Task: estimate the r²SCAN result for a (101̄2) slab of GaNi₃Ta₂ (P6₃/mmc, hexagonal).
Answer: surface energy 2.56 J/m²

Q: What does HSE give for Nb₃TeI₇ (P3m1, trigonal)?
A: The theoretical band gap is 1.17 eV.

Q: What does HSE give for FeGeSi₃₀ (P1, triclinic)?
A: The theoretical band gap is 1.22 eV.

Q: What does GGA-PBEsol give for TiN?
A: The resistivity at 300 K is 13.7 μΩ cm.
As measured, it has a resistivity of 21.7 μΩ cm (fcc, 293 K).

Task: estimate the r²SCAN result for GaMg₂AgTe₄ (I4̄, tetragonal) (temperature: 300).
Answer: lattice thermal conductivity in its best direction at 300 K by the Boltzmann equation in r2SCAN 3.06 W/(m K), mean lattice thermal conductivity with one isotope of each element at 300 K by the Boltzmann equation in r2SCAN 2.91 W/(m K), share of the heat-carrying phonons' scattering that is by four-phonon collisions at 300 K by the Boltzmann equation in r2SCAN 22.1 %, free path beyond which half of the heat is carried at 300 K by the Boltzmann equation in r2SCAN 106.6 nm, lattice thermal conductivity along a at 300 K by the Boltzmann equation in r2SCAN 3.06 W/(m K) and lattice thermal conductivity along b at 300 K by the Boltzmann equation in r2SCAN 3.06 W/(m K)

Q: What does r2SCAN+rVV10 give for Cu2ZnGeTe4 (I-4)?
A: The energy of formation is -0.21 eV per atom.

Q: What does r2SCAN+rVV10 give for NaCsTe (P4/nmm, tetragonal)?
A: The lattice thermal conductivity along a at 300 K by the Boltzmann equation in r2SCAN is 1.50 W/(m K), the lattice thermal conductivity along b at 300 K by the Boltzmann equation in r2SCAN is 1.50 W/(m K), the lattice thermal conductivity along c at 300 K by the Boltzmann equation in r2SCAN is 0.85 W/(m K), the free path beyond which half of the heat is carried at 300 K by the Boltzmann equation in r2SCAN is 17.6 nm, the mean lattice thermal conductivity with one isotope of each element at 300 K by the Boltzmann equation in r2SCAN is 1.29 W/(m K) and the share of the heat-carrying phonons' scattering that is by four-phonon collisions at 300 K by the Boltzmann equation in r2SCAN is 16.0 %.

Task: estimate the strained cells' levels (r2SCAN, without spin-orbit coupling) result for ordered CuGaSe₁.₅S₀.₅ (C2, monoclinic).
Answer: holes' deformation potential 1.8 eV